{"formula": "ScTe4 (scandium telluride)", "sg": "No. 124", "xc": "DFT (r2SCAN)", "K0 [GPa]": 25}
{"formula": "Nb2RuIrO8", "sg": "Imm2", "case": "+1.5% biaxial strain in the (001) plane", "xc": "TPSS", "DOS near EF (about ±0.4 eV) [states/eV per atom]": 0.242, "spin polarization near the Fermi level [%]": -31.72, "maximum atom-resolved spin moment [Bohr magnetons]": 0.634}